[DFT-PBEsol] KCuS (Cmcm): atomic volume = 21.0 Å³ per atom
[DFT (r2SCAN)] CaBeSi2N4 (I-4) (remark: without LO-TO splitting): top zone-centre optical mode = 892 cm-1
[DFT (r2SCAN)] Fe2Co3Pt intermetallic (#99): minimum optical phonon frequency ω_min at the Γ point (imaginary modes negative) = 90.60 cm-1
[hybrid DFT (HSE06)] rubidium niobium selenide (RbNbSe3) (#36), +1% biaxial strain in the (001) plane: atomic volume = 30.7 Å³ per atom